DFT results

HISS run on SnV₈ (No. 139), (101) facet, 8.6 Å thin film (remark: doubtful: it includes the strain energy of another functional's geometry) finished: surface energy γ = 2.2 J/m²
r2SCAN+SOC run on W₁₄TiHf (No. 65), V(W)[0] (site 4 of 6), 32-atom supercell finished: density of states N(E) averaged over approximately EF ± 0.4 eV = 0.547 states/eV per atom
r²SCAN run on Cu6ZnO8 (Fm-3m), Mn substituting for Zn, 1 in 4 (remark: doubtful) finished: total spin magnetic moment of the cell = 6.165 μ_B
HISS run on Cd₃S₂Te (No. 186), (101̄0) facet, 11.1 Å thin film finished: calculated Eg = 1.8 eV
r²SCAN run on Ge₂SeTe, 2D sheet (remark: doubtful) finished: ionisation energy = 4.1 eV
v2-sregTM run on InAgIrMg (No. 216), (110) facet, 9.1 Å thin film finished: density of states N(E) averaged over approximately EF ± 0.2 eV = 0.390 states/eV per atom
LDA run on rutile vanadium(IV) oxide, (110) facet, 12.8 Å thin film (remark: doubtful: it includes the strain energy of another functional's geometry) finished: surface energy γ = 0.7 J/m²
r²SCAN run on PdTi₃ (No. 223), vanadium dopant on a titanium site, 1-in-24 replacement finished: a = 5.029 Å, average distance from the impurity site to the 14 nearest atoms = 2.900 Å, relative change in volume per atom = -0.689 %